a-HfO₂ slab with 6.7 surface OH per nm², (cyclopentadienyl)indium adsorbed on a full inhibitor layer of (dimethylamino)trimethylsilane (bound by SiMe3(NMe2) + H* → SiC3H9* + C2H7N; 2.5 per nm²), less one molecule per cell,, 1.19 nm² cell | r2SCAN+rVV10 (remark: one patch of a glass that a learned potential made) | shortest indium–hafnium distance, from the molecule to the surface 4.07 angstrom | height of the precursor In atom above the topmost heavy atom of the undisturbed layer -2.8 angstrom | net charge of the adsorbed molecule by Bader charge analysis 0.04 e